compound	symmetry	system	method	remark	result
Hf3CdC2	P63/mmc	-	PET-OMAD-S (machine-learned potential)	-	average volume per atom 15.6 Å³ per atom
V2Fe	I4/mmm	-	rMS-RPBEl	doubtful	D(E) averaged from about 0.2 eV below to about 0.2 eV above EF 0.728 states/eV per atom; mean carrier speed at the Fermi energy 3.669 10⁵ m/s; spin polarization near EF 15.97 %; largest on-site spin moment 1.377 μ_B
C14H4Se12	P21	on the lattice of C14H4S12	mTASK	-	hole effective mass mh* harmonically averaged over directions 0.954 m0
Co3PdGe4	C2/m	-	DFT-LDA	-	D(E) averaged from about 0.2 eV below to about 0.2 eV above EF 0.652 states/eV per atom
SrLi2Au2Al2	R-3m	on the lattice of SrMg2Au2Al2	GGA-PBEsol	-	D(E) averaged from about 0.2 eV below to about 0.2 eV above EF 0.510 states/eV per atom; GH 10.36 GPa; polycrystalline Young's modulus (Hill) 28.05 GPa; C11 86.96 GPa; C12 47.31 GPa; C13 16.40 GPa
CuNCO	Cmcm	-	MS0	doubtful: it includes the strain energy of another functional's geometry	heat of formation 0.47 eV/atom
InCuO	Cmme	at 7.5 GPa	optB88-vdW	-	D(E) averaged from about 0.2 eV below to about 0.2 eV above EF 0.173 states/eV per atom
TaFe6Ga	P4/mmm	-3% uniaxial strain along [001]	PBEsol+DMFT	-	maximum dynamically screened moment of a d shell in the paramagnetic state 1.703 μ_B; largest instantaneous d-electron local moment 2.251 μ_B